First-principles data

With optB88-vdW on rev-vdW-DF2 geometries, we obtain for an ordered monolayer of the amine C12H27N (R-NH2 → RNH2*, R = dodecyl) on unmodified tungsten (110) (Γ = 4.72 molecules nm⁻², 1/cell) (remark: this kind of calculation missed its lab check; such changes were mostly too negative; noisy by about 0.05 eV) an overlayer-induced change in work function ΔW of -2.96 eV.
Calculations on an ordered monolayer of the carboxylic acid C13H23F3O2 (R-COOH → RCOO* + ½ H2, R = 12,12,12-trifluorododecyl) on bare Cu(111) (4.55 molecules per nm², 1 per cell) with rev-vdW-DF2 (remark: this kind of calculation missed its lab check; such changes were mostly too negative) yield an overlayer-induced change in work function ΔW of 0.29 eV.
With r2SCAN+rVV10 on rev-vdW-DF2 geometries, we obtain for an ordered monolayer of the carboxylic acid C13H26O2 (R-COOH → RCOO* + H*, R = dodecyl, H* on a surface anion) on adsorbate-free α-Al₂O₃(0001) (Γ = 5.11 molecules nm⁻², 1/cell) (remark: this kind of calculation missed its lab check; such changes were mostly too negative) a coating-induced vacuum level shift without band bending of -0.41 eV.
Calculations on an ordered monolayer of the amine C6H7N (R-NH2 → RNH2*, R = phenyl) on unmodified ruthenium (0001) (Γ = 3.97 molecules nm⁻², 2/cell) with rev-vdW-DF2 (remark: this kind of calculation missed its lab check; such changes were mostly too negative) yield an overlayer-induced change in work function ΔW of -2.26 eV.
Calculations on an ordered monolayer of the thiol C8H18S (R-SH → RS* + H*, R = octyl, H* on a surface anion) on bare anatase TiO2(101) (2.58 molecules per nm², 1 per cell) with r2SCAN+rVV10 on rev-vdW-DF2 geometries (remark: this kind of calculation missed its lab check; such changes were mostly too negative; protons moved, so the layer isn't quite the equation's product) yield a coating-induced vacuum level shift without band bending of -1.32 eV.
With BEEF-vdW on rev-vdW-DF2 geometries, we obtain for an ordered monolayer of the phosphonic acid C11H25O3P (R-PO(OH)2 → RPO3H* + H*, R = undecyl, H* on a surface anion) on bare monoclinic WO3(001) (3.69 molecules per nm², 2 per cell) (remark: this kind of calculation missed its lab check; such changes were mostly too negative; protons moved, so the layer isn't quite the equation's product) a coating-induced vacuum level shift without band bending of -1.76 eV.
With BEEF-vdW on rev-vdW-DF2 geometries, we obtain for an ordered monolayer of the carboxylic acid C9H18O2 (R-COOH → RCOO* + ½ H2, R = octyl) on unmodified cobalt (0001) (Γ = 3.81 molecules nm⁻², 1/cell) (remark: this kind of calculation missed its lab check; such changes were mostly too negative) an overlayer-induced change in work function ΔW of -1.24 eV.
With rev-vdW-DF2, we obtain for an ordered monolayer of the thiol C4H10S (R-SH → RS* + H*, R = butyl, H* on a surface anion) on clean monoclinic HfO₂(1̄11) (Γ = 2.29 molecules nm⁻², 1/cell) (remark: this kind of calculation missed its lab check; such changes were mostly too negative) a coating-induced vacuum level shift without band bending of -0.79 eV.